interstitial O near the interface of SiO2 on Si(110), 5.7 Å into the amorphous SiO2 from interface 2, bonded to 1 H + 1 O at charge 0, bonded to 1 H + 1 Si at charge -2; hybrid DFT (HSE06) (remark: one site in one model; the defect moves or rebonds away from this site; not converged with the cell's size; this method missed its lab check); transition level above valence band of Si (0/-2) 0.69 eV; transition level below conduction band of Si (0/-2) 0.44 eV; transition level above valence band of amorphous SiO2 (0/-2) 4.28 eV; transition level below conduction band of amorphous SiO2 (0/-2) 3.19 eV